Mg9 N2 Sb2 Si1 in P-3m1; r2SCAN+rVV10; compression modulus 71 GPa
Al7 Mn6 Pd5 in P-62m; DFT (r2SCAN) (remark: the magnetic order is undecided); net spin moment 1.31 Bohr magnetons per atom
B3 Ga2 in P-1; DFT (r2SCAN); E_form 0.07 eV atom⁻¹
Fe1 Ga1 Ir1 in Imm2; r2SCAN+rVV10; largest local moment 3.08 Bohr magnetons; saturation magnetic polarisation J_s 0.98 T; magnitude of the spin polarisation of the Fermi-level density of states 41 %; magnetic energy difference ΔE = E_other − E_FM (lowest-energy other order) 57 meV per magnetic atom
LiAt in P63/mmc; the relaxation of a second structure type (r2SCAN+rVV10); DFT bandgap shift ΔE_g on going to the rocksalt phase 0.01 eV; volume change on transformation to the rock-salt structure 0.50 %
H3 Tb1 in Pmmn; DFT (r2SCAN); volume 8.9 Å³/atom
(103) Co2 La1 Ru2 Y1 surface in P-4m2; DFT-PBEsol; surface energy γ 1.72 J m⁻²
Fe4 Pd1 Rh3 in P4/mmm; DFT (r2SCAN) (remark: the magnetic order is undecided); net spin moment 2.09 Bohr magnetons per atom